Computed values

Crystal  Symmetry  System  Theory  Remark  Energy of substitution [eV]
Ge₇Sn₅  P3, #143  substitutional As impurity at the Ge site (AsGe) (next to 4 Sn), 1-in-21 replacement  vdW-DF2  doubtful: it includes the strain energy of another functional's geometry  -0.06